Al1 Pt2 Rh1 (Fmmm) was studied in r2SCAN, where its unscreened plasma energy of the conduction electrons equals 3.64 eV, its minimum unscreened plasma energy over polarizations equals 3.40 eV, its lowest plasmon energy equals 18.67 eV, its total solar absorptance of an opaque surface equals 36 %, its visible transmittance T_vis at a film thickness of 10 nm equals 15 % and its hyperbolic bandwidth equals 0.00 eV.
Ag2 Mg3 Zn9 (Immm) was studied in r2SCAN, where its unscreened plasma energy of the conduction electrons equals 6.46 eV, its minimum unscreened plasma energy over polarizations equals 6.07 eV, its lowest plasmon energy equals 11.33 eV, its localized surface plasmon resonance quality factor −ε_1/ε_2 at 633 nm equals 1.1, its total solar absorptance of an opaque surface equals 20 % and its visible transmittance T_vis at a film thickness of 10 nm equals 18 %.
Within r2SCAN, N1 S2 Y3 (P3̄m1) is found to have an unscreened plasma energy of the conduction electrons of 5.00 eV, a minimum unscreened plasma energy over polarizations of 4.72 eV, a lowest plasmon energy of 2.35 eV, a width of the transparent region above the plasmon frequency of 0.34 eV, a localized surface plasmon resonance quality factor −ε_1/ε_2 at 633 nm of 2.2 and a total solar absorptance of an opaque surface of 34 %.
Hf1 Ta1 W14 (Cmmm) was studied in r2SCAN, where its unscreened plasma energy of the conduction electrons equals 6.12 eV, its localized surface plasmon resonance quality factor −ε_1/ε_2 at 633 nm equals 0.07, its total solar absorptance of an opaque surface equals 37 %, its visible transmittance T_vis at a film thickness of 10 nm equals 20 %, its hyperbolic bandwidth equals 0.00 eV and its absorptive part ε_2 of the interband dielectric function averaged from 800 to 2500 nm equals 34.
Within r2SCAN, C1 Mn2 Zn1 (P6₃/mmc) is found to have an unscreened plasma energy of the conduction electrons of 3.35 eV, a minimum unscreened plasma energy over polarizations of 2.40 eV, a lowest plasmon energy of 13.35 eV, a total solar absorptance of an opaque surface of 45 %, a visible transmittance T_vis at a film thickness of 10 nm of 26 % and a hyperbolic bandwidth of 0.00 eV.
Ba1 Cd2 Pt1 (Cmcm) was studied in r2SCAN, where its unscreened plasma energy of the conduction electrons equals 3.92 eV, its minimum unscreened plasma energy over polarizations equals 2.98 eV, its lowest plasmon energy equals 8.44 eV, its localized surface plasmon resonance quality factor −ε_1/ε_2 at 633 nm equals 0.17, its total solar absorptance of an opaque surface equals 43 % and its visible transmittance T_vis at a film thickness of 10 nm equals 32 %.
Al8 Nb1 Sc3 (R3m) was studied in r2SCAN, where its unscreened plasma energy of the conduction electrons equals 2.40 eV, its minimum unscreened plasma energy over polarizations equals 1.86 eV, its lowest plasmon energy equals 15.80 eV, its total solar absorptance of an opaque surface equals 41 %, its visible transmittance T_vis at a film thickness of 10 nm equals 16 % and its hyperbolic bandwidth equals 0.00 eV.
Ir1 La3 Rh2 Sn3 (P6̄2m) was studied in r2SCAN, where its unscreened plasma energy of the conduction electrons equals 2.73 eV, its lowest plasmon energy equals 13.34 eV, its total solar absorptance of an opaque surface equals 50 %, its visible transmittance T_vis at a film thickness of 10 nm equals 23 %, its hyperbolic bandwidth equals 0.00 eV and its absorptive part ε_2 of the interband dielectric function averaged from 800 to 2500 nm equals 21.